Computed values

We ran DFT (r2SCAN) on Y₂Ag₇Al₃ (space group No. 10) and found that its plasma energy ħω_p is 4.48 eV, its RMS Fermi velocity is 6.16 ×10⁵ m/s, its ρλ is 16.4 ×10⁻¹⁶ Ω m², its lowest plasma frequency ω_p is 3.93 eV, its largest intraband plasma frequency is 5.14 eV and its product of bulk resistivity and mean free path (ρ_0λ) along the optimal axis is 12.7 ×10⁻¹⁶ Ω m².